Formula	Symmetry	Case	Functional	Remark	Result
MnTi3V2(PO4)6	R3	-	r²SCAN+U	-	volume 12 Å³/atom
Ba3Sr4O7	C2/m	-	HSE	-	volume 19 Å³/atom
orthorhombic BiSbSe3	-	-	r²SCAN+rVV10	-	formation energy -0.4 eV/atom
(101)-oriented HfZrSb surface	Pnma	-	r²SCAN	-	work function 3.8 eV
BaTiN2	P4/nmm	-	AFQMC on cohesion (against r²SCAN)	-	correction by AFQMC to the cohesive energy -0.16 eV per atom
La2RhGe3	P6/mmm	(11-21) surface	r²SCAN	-	surface energy 1.1 J/m2
K2P2S6	Immm	-	r²SCAN+rVV10	-	formation energy -0.8 eV/atom
Sr2CaP2	Cmc21	-	LAK	-	volume 30 Å³/atom
CaGeN	P4/nmm	-	r²SCAN	-	formation energy -0.8 eV/atom
NdRhIn2	Cmcm	-	GGA-PBEsol	4f moments left out	net magnetic moment 0.0 μB/atom
(100)-oriented Li2CaSiSe4 surface	I-42m	-	r²SCAN+rVV10	-	ionization energy 6.3 eV
Li2HgCl4	I-42m	-	r²SCAN+rVV10	-	density 3.57 g/cm³; energy above competing phases 55 meV/atom; cohesive energy 2.84 eV/atom
Sr5Bi2Se2S6	P-3m1	-	HSE	-	computed band gap 1.4 eV
Mg2VCl6	C2/m	-	r²SCAN+U+rVV10	-	largest atomic moment 2.49 μB; magnetisation 0.00 T; lead of parallel spins over the best other order -14 meV per magnetic atom
(110)-oriented Ba2MgMoO6 surface	Fm-3m	-	r²SCAN	-	surface energy 1.1 J/m2
CaScSb	P4/nmm	-	r²SCAN	-	density 4.19 g/cm³; energy above competing phases 38 meV/atom; cohesive energy 3.85 eV/atom; states at Fermi level 0.225 per eV per atom